Calculated properties

At the a mean-field microkinetic model on r²SCAN+rVV10//rev-vdW-DF2 (worse than guessing on published processes) level, Mo thermal ALD on Mo(110) with Mo(CO)6 as the precursor and (CH3)2NNH2 as the co-reactant (doses: 10 Pa for 2 s then 100 Pa for 10 s, with 5 s purges) (remark: this model missed its lab check; the model has no sink for the precursor's carbon, so any that stays limits growth; saturation is unsure, as dense layers rebuild the surface; unlimited, CVD-like growth from an endless supply of gas, with solid C favoured) shows a net Mo GPC at 200 °C of 1.6 atoms/nm² and a net Mo GPC at 300 °C of 35 atoms/nm².
According to a mean-field microkinetic model on r²SCAN+rVV10//rev-vdW-DF2 (worse than guessing on published processes), thermal ALD of MoSi2 on Si-terminated hexagonal MoSi2(10-11) from MoF5, then SiH4 (doses: 10 Pa for 2 s then 100 Pa for 10 s, with 5 s purges) (remark: this model missed its lab check; some by-products' volatility is assumed; saturation is unsure, as dense layers rebuild the surface; self-limited growth; the amount may depend on the film's assumed reach; the outcome rests on a by-product's vapour pressure, which is very unsure) has a net Mo GPC at 200 °C of 11 atoms/nm² and a net Si GPC at 200 °C of 21 atoms/nm².
According to a mean-field microkinetic model on r²SCAN+rVV10//rev-vdW-DF2 (worse than guessing on published processes), Mo3Si-on-Mo3Si(110) thermal ALD (Si-terminated starting surface, MoBr4 pulse then SiH3Cl pulse) (doses: 10 Pa for 2 s then 100 Pa for 10 s, with 5 s purges) (remark: this model missed its lab check; growth from the precursor alone may be false; some by-products' volatility is assumed; self-limited growth, off the film's composition) has a net Mo GPC at 100 °C of 0.64 atoms/nm², a net Si GPC at 100 °C of 1.3 atoms/nm², a net Mo GPC at 200 °C of 5.3 atoms/nm² and a net Si GPC at 200 °C of 10 atoms/nm².